compound; symmetry; system; functional; remark; result
non-crystalline In–Ga–Zn oxide with [In]:[Ga]:[Zn] = 2:2:1; -; O atom (bonded to 3 In and 1 Ga at 1.89 to 2.46 Å), undefected host, quenched structure no. 4; LAK on r²SCAN geometries; "such values missed their lab check; a learned potential made the glass"; quadrupole coupling C_Q of ¹⁷O 3.02 MHz
C–F bond cleavage in chemisorbed CF, leaving C and F adatoms on W(110); -; -; rev-vdW-DF2; this method missed its lab check; activation barrier from the adsorbed reactant 0.70 eV
4H-SiC; -; diffusion of silicon-site phosphorus via silicon vacancies, path: the lowest for long-range travel within one plane, charge -2; DFT (PBEsol); not checked against measurements; migration barrier 3.00 eV
P21/c-phase Hf0.5Zr0.5O2 with 6.25% of cation sites Gd, 6.25% of cation sites Ga and 3.12% of O sites vacant to compensate charge; -; stress-free, Hf14Zr14Gd2Ga2O62 SQS supercell, one configuration; DFT (LDA); not checked against measurements; energy relative to the polar Pca21 phase -23.7 meV per formula unit
m-HfO2; -; point defect V_Hf, charge +1, spin 1/2, about C1 symmetry, nucleus: Hf with 7 O at 2.02 to 2.24 Å, 4.22 Å from the atom with the most spin; r²SCAN on HSE06 geometries; "a lower, rearranged state exists; the state is in doubt; the isotropic part lacks core polarization"; "isotropic ¹⁷⁷Hf hyperfine coupling a 30.5 MHz; axial ¹⁷⁷Hf hyperfine coupling b (A∥ = a + 2b) 5.11 MHz"
gaseous dichlorodimethylsilane (SiMe2Cl2); -; "C atom (bonded to 3 H and Si; one of 2 alike), isolated molecule"; RPBE ΔSCF on r²SCAN+rVV10 geometries; -; "core-level C 1s binding energy (from the vacuum level, calibrated to one measured line) 290.48 eV; core-level C 1s binding-energy shift (relative to C bonded to 4 H in gaseous CH4) -0.36 eV"
bare Ru(0001); -; Ga atom (bonded to 3 Cl, and to 3 Ru of the surface) of intact adsorbed GaCl3, coverage 0.99 per nm²; r²SCAN on r²SCAN+rVV10 geometries; at best metastable, as a reacted form is lower; "Bader charge of Ga (ground state) 1.16 e; Bader charge of Ga (with the core hole, counting its charge) 1.22 e; adsorbate's gain of Bader electrons with the core hole (which overstates the charge transfer) 0.88"
dissociative attachment of a free electron to MoH(CO)2 (gas phase, products Mo(CO)2⁻ and H); -; -; CCSD(T)//ωB97X-D3(BJ); "not checked against measurements; some of this molecule's thresholds have a large triples correction"; thermochemical threshold energy at 0 K 1.36 eV
Ti(CH3CH(CH3)O)3 adsorbed on Si-terminated C54-TiSi2(111); -; -; rev-vdW-DF2; -; "shortest bond from adsorbate Ti to surface Ti 2.79 Å; shortest bond from adsorbate Ti to surface Si 2.89 Å; shortest bond from adsorbate O to surface Si 1.80 Å; C-C bond length within the adsorbate 1.52 Å; longest Ti-O bond length within the adsorbate 2.00 Å; longest C-O bond length within the adsorbate 1.47 Å"
low-density amorphous InGaZnO4 (5.24 g/cm³); -; "O atom (bonded to 1 Ga and 2 Zn; 3.36 Å from the defect) at an O vacancy (charge 0; the missing O was bonded to 2 Ga and 2 Zn; nearest metals Ga at 1.5 Å, Ga at 1.6 Å, Zn at 2.5 Å, Zn at 3.3 Å and Zn at 3.6 Å)"; LAK on r²SCAN geometries; "such values missed their lab check; a learned potential made the glass; the sign means little, as η is near 1"; quadrupole coupling C_Q of ¹⁷O -3.14 MHz
SiCl2F2 adsorbed on the (111) facet of NiSi2 with Si as the terminating layer; -; -; rev-vdW-DF2; -; "zero-point energy change on adsorption 0.02 eV; net Bader charge on the adsorbate -0.05 e; work function change on adsorption (one adsorbate per 1.15 nm²) 0.04 eV; highest harmonic wavenumber of the adsorbate 943 cm-1"
adsorbate-free Si(001)-(2x1); -; "gain peak (mostly the Sb-H stretch of SbH2 bonded to Si; the lower in wavenumber of 2 such) in the infrared difference spectrum (after less before, reacting groups only, field normal to the surface, 20 cm-1 line width) of the step SbH3(g) → SbH2* + H* (at the two atoms of one dimer (bare Si and bare Si)), in-plane cell area of 2.4 nm²"; r²SCAN+rVV10; the product may have lower forms; harmonic wavenumber 1863 cm-1
the gas-phase reaction Ru(thd)2(CO)2 → Ru(thd)(CO)2 + thd; -; thd: 2,2,6,6-tetramethyl-3,5-heptanedionato; a collision-limit estimate on PBE0-D3(BJ); not checked against measurements; "log10 of an upper bound on the high-pressure rate constant in s⁻¹ (200 °C) -12.0; log10 of an upper bound on the high-pressure rate constant in s⁻¹ (300 °C) -5.9; log10 of an upper bound on the high-pressure rate constant in s⁻¹ (400 °C) -1.7"
gas-phase dissociative electron attachment e⁻ + AlCl2(hfac) → AlCl(hfac) + Cl⁻; -; hfac: hexafluoroacetylacetonato; r²SCAN-D4//ωB97X-D3(BJ); not checked against measurements; thermochemical threshold energy at 0 K 0.93 eV
LiNbO3; R3c; LiNbO3-type structure, in compression along [2-1-10], other stresses relaxed; DFT (r2SCAN); not checked against measurements; "ideal compressive strength (first peak of the true stress) 21.2 GPa; engineering compressive strain at the peak stress 14 %; ratio of the ideal strength to the Young's modulus 0.121"
α-quartz SiO2; P3221; Ga on Si's site, charge +1, spin 1, about C1 symmetry; PBEsol on HSE06 geometries; HSE06, which gave the structure, may spread the hole too far; "net spin on all the Ga atoms -0.01 electrons; net spin on all the O atoms 2.04 electrons; net spin on all the Si atoms -0.03 electrons"
LiZrSe2; P-3m1; r2SCAN structure; PBEsol + Boltzmann transport with a constant mean free path; "not checked against measurements; the lattice has imaginary phonons at 295 K in one or more functionals"; "transverse orbital magnetoresistance Δρ/ρ (averaged over three axes, with field times mean free path at 100 T nm) 0.38 %; transverse orbital magnetoresistance Δρ/ρ (averaged over three axes, with field times mean free path at 1000 T nm) 18 %; longitudinal orbital magnetoresistance Δρ/ρ (averaged over three axes, with field times mean free path at 100 T nm) 0.14 %; longitudinal orbital magnetoresistance Δρ/ρ (averaged over three axes, with field times mean free path at 1000 T nm) 9.2 %"
the gas-phase dissociative ionization e⁻ + GeMe3(tBu) → GeMe3⁺ + tBu + 2 e⁻; -; -; PBE0-D3(BJ)//ωB97X-D3(BJ); not checked against measurements; thermochemical threshold energy at 0 K 9.16 eV
dissociative attachment of a free electron to CH2SiH3 (gas phase, products SiH3CH⁻ and H); -; parent molecule: silylmethyl radical; ωB97M-V//ωB97X-D3(BJ); not checked against measurements; thermochemical threshold energy at 0 K 3.25 eV
transition state in the aqueous oxidation of the Si-Si bond of SiH-Si under the dimer of a nine-atom cage cut from Si(100) and capped with H (a cluster model of silicon) by peracetic acid; -; "3 further explicit waters, etchant at 1 mol/L, one-step oxidation; at this point: 2 Si-O bonds form, Si-Si breaks, O-O breaks and 4 H transfers"; B3LYP-D4/C-PCM; -; "Si-Si distance (bond to the leaving group) 2.436 Å; magnitude of the imaginary frequency 484 cm-1; Si-O distance (forming bond) 1.836 Å; angle between the forming bond and the bond to the leaving group 75 degrees"
NaCl-type LuBi; -; DFT-r2SCAN optimised crystal structure; PBEsol + Boltzmann transport with a constant relaxation time; "the same calculation in r2SCAN missed its lab check on Hall coefficients for a constant mean free path; without dispersion, so weakly bound layers or chains may lie too far apart; the mean Hall coefficient's sign depends on the scattering that is assumed"; ordinary weak-field Hall coefficient at 295 K (negative if electron-like) 10.8 ×10⁻¹⁰ m³/C
GaP; F-43m; Y on Ga's site at the intrinsic stacking fault on (111), charge 0; HSE06 on r²SCAN geometries (VASP); not checked against measurements; segregation energy (on the site nearest the fault plane, negative if bound) -0.180 eV
reaction Ru(chd)(CO)2* → Ru(CO)2* + chd* on Ru/Si-terminated CsCl-type RuSi(110); -; chd: 1,3-cyclohexadiene; harmonic transition-state theory on RPBE//rev-vdW-DF2; -; "log10 of the forward rate constant in s⁻¹ (200 °C) -2.1; log10 of the forward rate constant in s⁻¹ (300 °C) 0.5; log10 of the forward rate constant in s⁻¹ (400 °C) 2.4; log10 of the backward rate constant in s⁻¹ (300 °C, per site at unit coverages) 2.3"
CH3CH2CH2CH3 adsorbed on the Al/Rh-terminated RhAl(110) surface; -; -; detailed balance with unit sticking on r²SCAN+rVV10//rev-vdW-DF2; the same calculation in rev-vdW-DF2 missed its lab check on binding energies; "log10 of the desorption rate constant in s⁻¹ (200 °C) 9.5; log10 of the desorption rate constant in s⁻¹ (300 °C) 10.6; log10 of the desorption rate constant in s⁻¹ (400 °C) 11.3"